Ga2Br3Cl (Cm); HSE06 hybrid DFT; calculated direct gap Eg^dir: 3.75 eV
tetragonal AuLi2PSe4 (I-4); r2SCAN meta-GGA; net spin moment: 0.00 μB per atom
Pt4CuGaGe (P4/mmm); DFT (PBEsol); ωln: 10.9 meV; λ⟨ω²⟩: 39 meV²
monoclinic HfSrRb2O4 (Pc); r2SCAN meta-GGA; volume per atom: 22.7 Å3/atom
hexagonal NiSrSb (P-6m2); r2SCAN meta-GGA; electrical resistivity due to phonon scattering at 300 K in the direction of highest conductivity, calculated with r²SCAN: 14.47 μΩ·cm; ratio of the largest to the smallest principal resistivity calculated with r2SCAN: 7.33; r2SCAN electron-phonon resistivity at 77 K in the Ziman approximation: 3.81 μΩ·cm; temperature coefficient of the phonon-limited resistivity at 300 K in r2SCAN: 0.35 % per K; Drude mean free time of electrons at 300 K from the r2SCAN functional: 14.2 fs; plasma energy ħω_p (r2SCAN): 4.12 eV
rhombohedral YCsS2 (R-3m); r2SCAN meta-GGA; static relative permittivity: 11.6
cubic Na3RbHF3 (Pm-3m); r2SCAN meta-GGA; volume per atom: 16.5 Å3/atom
rhombohedral NbSCl (R3m); HSE06 hybrid DFT; calculated direct gap Eg^dir: 1.64 eV